A surface Hf atom (bonded to 5 O and F, and to F of the adsorbate; 3.2 Å below the adsorbate-free surface's top heavy atom) beside reacted ClF3 (split into ClF2 (on Hf) and F (on Hf)) on F-terminated amorphous HfO2 (6.7 F nm⁻²) (coverage 0.84 × 10¹⁴ cm⁻²) was studied in r2SCAN ΔSCF on r2SCAN+rVV10 geometries (remark: its lab check passed, but had no case like this; one small patch, and a learned potential made the glass; the surface is metastable, as it has a lower form; other products may be lower; less sure for a transition metal in a compound), where its Hf 4f7/2 chemical shift referenced to the substrate's own Hf 4f7/2 line equals 0.62 eV, its initial-state contribution to the substrate-referenced hafnium 4f7/2 binding-energy shift equals 0.45 eV and its core-hole screening contribution to the Hf 4f7/2 BE shift relative to the substrate signal equals 0.17 eV.
A Hf atom (in Cl3Hf; bonded to 3 Cl, and to 3 O of the surface) of reacted HfCl4 (split into Cl3Hf (on O and Y) and Cl (on Y)) on clean bixbyite Y2O3(111) surface (coverage 0.52 × 10¹⁴ cm⁻²) was studied in PBEsol ΔSCF on r2SCAN+rVV10 geometries (remark: not checked against measurements; other products may be lower; less sure for a transition metal in a compound), where its Hf 4f7/2 binding energy shift relative to Hf bonded to 4 Cl in gas-phase HfCl4 equals -3.32 eV.
Within PBEsol ΔSCF on r2SCAN+rVV10 geometries, a Hf atom (in Cl3Hf; bonded to 3 Cl, and to 3 F of the surface) of reacted HfCl4 (split into Cl3Hf (on F and Ga) and Cl (on Ga)) on Ga2O3(010) (β phase) after fluorination, 2.9 terminal and 8.7 bridging F atoms per nm² (coverage 0.73 × 10¹⁴ cm⁻²) (remark: not checked against measurements; the surface is metastable, as it has a lower form; other products may be lower; less sure for a transition metal in a compound) is found to have a Hf 4f7/2 binding energy shift relative to Hf bonded to 4 Cl in gas-phase HfCl4 of -0.10 eV.
Within PBEsol ΔSCF on r2SCAN+rVV10 geometries, a Hf atom (bonded to 3 N and H, and to 2 N of the surface) of adsorbed HfCp(NMe2)3 (with a ligand detached from its metal) on clean (10-10)-oriented AlN surface (coverage 0.59 × 10¹⁴ cm⁻²) (remark: not checked against measurements; partly dissociated, with a bond stretched by over 18%; at best metastable, as a reacted form is lower; less sure for a transition metal in a compound) is found to have a shift in Hf 4f7/2 binding energy from that of Hf bound to 3 N and 5 C in tris(dimethylamido)cyclopentadienylhafnium vapour of 1.00 eV.
A Hf atom (bonded to 11 C and O, and to F of the surface) of intact adsorbed Hf(MeCp)2Me(OMe) on F-terminated amorphous SiO2 (4.1 F nm⁻²) (coverage 0.69 × 10¹⁴ cm⁻²) was studied in HSE06 ΔSCF on r2SCAN+rVV10 geometries (remark: not checked against measurements; one small patch, and a learned potential made the glass; the surface is metastable, as it has a lower form; partly dissociated, with a bond stretched by over 18%; less sure for a transition metal in a compound), where its core-level Hf 4f7/2 binding-energy shift (relative to Hf bonded to O and 11 C in gaseous Hf(MeCp)2Me(OMe)) equals 1.02 eV.
Within PBEsol ΔSCF on r2SCAN+rVV10 geometries, a Hf atom (bonded to 4 Cl, and to 5 Cu of the surface) of intact adsorbed HfCl4 on clean Cu(100) (coverage 0.99 × 10¹⁴ cm⁻²) (remark: not checked against measurements; less sure for a transition metal in a compound) is found to have a work-function-corrected Hf 4f7/2 binding energy shift vs. Hf with 4 bonded Cl neighbours in HfCl4 vapour (Φ of the adsorbate-free surface added) of -3.48 eV.
A Hf atom (bonded to 4 Cl, and to 2 N of the surface) of intact adsorbed HfCl4 on (10-10)-oriented GaN whose outermost Ga atoms each carry one NH2 and whose outermost N atoms each carry one H (coverage 1.01 × 10¹⁴ cm⁻²) was studied in r2SCAN ΔSCF on r2SCAN+rVV10 geometries (remark: not checked against measurements; less sure for a transition metal in a compound), where its Hf 4f7/2 binding energy shift relative to Hf bonded to 4 Cl in gas-phase HfCl4 equals -3.16 eV, its initial-state component of the Hf 4f7/2 binding energy shift with respect to Hf coordinated by 4 Cl atoms in gaseous HfCl4 equals -1.92 eV and its screening contribution to the Hf 4f7/2 binding energy shift with respect to Hf bound to 4 Cl atoms in gaseous HfCl4 equals -1.24 eV.
A Hf atom (bonded to 4 Cl, and to 2 Ta of the surface) of intact adsorbed HfCl4 on clean Ta(110) (coverage 0.81 × 10¹⁴ cm⁻²) was studied in PBEsol ΔSCF on r2SCAN+rVV10 geometries (remark: not checked against measurements; partly dissociated, with a bond stretched by over 18%; less sure for a transition metal in a compound), where its work-function-corrected Hf 4f7/2 binding energy shift vs. Hf with 4 bonded Cl neighbours in HfCl4 vapour (Φ of the adsorbate-free surface added) equals -3.98 eV.